VSbO4 (space group I4_1/amd, tetragonal); r2SCAN meta-GGA; r2SCAN electronic dielectric constant: 6.97
TiV2O4 (space group Fd-3m, cubic); derived from Berry phases for the Born charges (r2SCAN+U); largest principal Born effective charge of V: 2.01 e